| formula | symmetry | theory | electron effective mass me* along the a direction [mₑ] |
|---|---|---|---|
| rubidium cerium gold telluride (RbCeAuTe3) | Cmcm | r2SCAN+rVV10 | 16 |